Simulation summary

PBEsol gives Mo substituting for Mn in Mn2Al2PbGe in P4mm (25% Mo) an average DOS within approximately ±0.4 eV of the Fermi level of 0.522 states/eV per atom, a spin polarisation of the electronic states near the Fermi level of -10.53 %, a total spin moment ms of the cell of 7.242 μB and a highest spin moment of any atom of 2.357 μB. optB88-vdW predicts that a 2D sheet of Bi2Se3 has an ionisation energy of 6.16 eV. r2SCAN predicts that the (10-10) surface of Hf2CN in P-3m1 (8.2 Å film) has a vacuum work function of 3.49 eV. PBE gives Ga substituting for Mg in ilmenite-type MgGeO3 in R-3 (1 in 8) a substitution energy E_sub of 4.17 eV. PBE predicts that the (001) surface of Ni3Sn4 in C2/m (10.2 Å film) has a γ_surf of 0.85 J m⁻². PBE gives AgHgLi6 in P4/mmm an average DOS within approximately ±0.4 eV of the Fermi level of 0.416 states/eV per atom. HSE06@PBE gives Mo2SSe7W2 in Cm, #8 a theoretical largest Eg near the Fermi energy of 1.246 eV and a theoretical ε(lowest unoccupied) − ε(highest occupied) of 1.246 eV. vdW-DF-cx gives O6Pb2TiZr in P4mm, #99 a theoretical largest Eg near the Fermi energy of 2.466 eV and a theoretical ε(lowest unoccupied) − ε(highest occupied) of 2.466 eV. r2SCAN+D3(BJ) gives a neutral Mo_{Nb} center in MoN2Nb in P-6m2, #187 (48-atom cell) an average DOS within approximately ±0.4 eV of the Fermi level of 0.547 states/eV per atom. LDA gives a 2D sheet of MoS4W in C2/m, #12 (1 layer) a CBM depth below vacuum of 4.27 eV. rVV10 predicts that a 2D sheet of BiGeSbTe4 in R3m, #160 (1 layer) (remark: doubtful) has an ionisation energy of 4.83 eV. LDA predicts that CdMg2O2S2Zn in Pm, #6 has an electron effective mass m* of 0.20 m_e.